{"compound": "AlWTi2", "space_group": "Fm-3m", "method": "r²SCAN-L", "density of electronic states g(E) within roughly 0.2 eV on either side of the Fermi level [states/eV per atom]": 0.685, "⟨vF⟩ [10⁵ m/s]": 3.153}
{"compound": "MgLaSi", "space_group": "I4_1md", "method": "PET-OMAD-S (machine-learned potential)", "volume [Å3/atom]": 24}
{"compound": "Cu3Co4Ti", "space_group": "I4/mmm", "system": "on the lattice of TiCo4Al3", "method": "PBEsol", "remark": "without LO-TO splitting", "top zone-centre optical mode [cm^-1]": 257}
{"compound": "Zn2HgMg2Se5", "space_group": "I-4m2", "system": "at 2 GPa", "method": "PBEsol", "volume [Å3/atom]": 24}
{"compound": "K6O2S", "space_group": "P-31m", "system": "at 6 GPa", "method": "PBEsol", "remark": "without LO-TO splitting", "top zone-centre optical mode [cm^-1]": 354}
{"compound": "CuY2Mg", "space_group": "Cmmm", "method": "PBEsol", "density of electronic states g(E) within roughly 0.4 eV on either side of the Fermi level [states/eV per atom]": 0.950}
{"compound": "Mg5SrSb4", "space_group": "P-3m1", "method": "PET-OMat-S+D3(BJ) (machine-learned potential)", "K0 [GPa]": 45}
{"compound": "SrTeF6", "space_group": "Fm-3m", "method": "SevenNet-0 (machine-learned potential)", "K0 [GPa]": 40}
{"compound": "Sn2BeMgP4", "space_group": "I-4", "method": "PET-OMAD-S (machine-learned potential)", "remark": "without LO-TO splitting", "top zone-centre optical mode [cm^-1]": 544}
{"compound": "Rh2FeTa3", "space_group": "P4/mmm", "system": "on the lattice of Hf3FeRh2", "method": "SevenNet-0 (machine-learned potential)", "remark": "doubtful: it relaxed to a cell whose proportions differ from the given one's by over 8%", "frequency of the lowest Γ-point optical mode (negative values denote imaginary frequencies) [cm^-1]": -56.87}
{"compound": "NiCoZr4", "space_group": "I422", "method": "LAK", "remark": "doubtful: it includes the strain energy of another functional's geometry", "energy of mixing ΔE_mix (reference states: Zr2Co and Zr2Ni, both in space group I4/mcm) [meV per atom]": 12.45}
{"compound": "Mg2CaP2O8", "space_group": "P-3", "method": "WC", "elastic modulus C33 [GPa]": 129.1, "elastic modulus C44 [GPa]": 28.35, "isotropic Poisson ratio (VRH)": 0.349, "polycrystalline longitudinal sound velocity [km s⁻¹]": 7.027, "transverse wave speed cT in a polycrystalline solid [km s⁻¹]": 3.381, "Debye temperature ΘD from the average sound velocity [K]": 475.8}